{"formula": "Cs2ScCoBr6", "sg": "P-3m1", "case": "(10-10) surface, 6.6 Å film", "xc": "HSE06", "maximum local spin moment [Bohr magnetons]": 1.951}
{"formula": "6H-perovskite Ba₃CaRu₂O₉", "xc": "r2SCAN", "remark": "not the ground state", "maximum local spin moment [Bohr magnetons]": 1.119}